1. aqueous [Ce(CHO2)(H2O)7]²⁺, dodecahedral, doublet, ligand bound by 1 carboxyl O; ligand, in any protonation state: formate: ωB97M-V/SMD//B3LYP-D4 with no outer waters Ce–O(carboxy) WBI 0.45, smallest WBI between Ce and a coordinated water molecule 0.28, max Wiberg BO for Ce–aqua bonds 0.34